Simulation summary

DFT-PBE predicts that the (10-10) surface of NiCuBe6 [P-6m2] (no spin) has a surface energy γ of 1.8 J m⁻².